We ran TPSS on a V(Si)[0] center (next to 2 Ge and 2 Si) in Ge5Si3 (space group P-4m2) (32-atom cell) and found that its calculated energy gap between occupied and unoccupied states is 0.000 eV.

We ran SevenNet-l3i5 (machine-learned potential) on the (100) InGa4Sb5 surface (space group Imm2) (6.6 Å film) and found that its surface energy σ is 0.35 J m-2.